Computed values

- initially clean Si(100)-p(2×2) (asymmetric dimers) with 0.8 HBr/nm² added, recoil ejection of Br from the surface, outermost Br atom with 1 Br-Si bond to the surface, 4.988 eV recoil along the outward surface normal, 1.18 nm² cell, 0 K, single trajectory: r2SCAN molecular dynamics pull-back force on Br at 16.19 fs 2.18 eV/Å, pull-back force on Br at 33.79 fs 2.11 eV/Å, pull-back force on Br at 53.59 fs 1.78 eV/Å, pull-back force on Br at 77.79 fs 1.25 eV/Å, pull-back force on Br at 106.39 fs 0.56 eV/Å, pull-back force on Br at 141.59 fs 0.29 eV/Å
- initially bare monoclinic HfO2(-111), then modified (O replaced by 2 Br: 0.8 per nm²), recoil ejection of Br from the surface, single recoil event of 5.881 eV, Br knocked outward at 0° to the surface normal, starting 0.20 Å below the highest atom, 2 Br-Hf bonds to the substrate, 1.31 nm² supercell at 0 K: r2SCAN molecular dynamics (remark: the fragment may still share charge with the slab where its flight was stopped) pull-back force on Br at 129.37 fs 0.48 eV/Å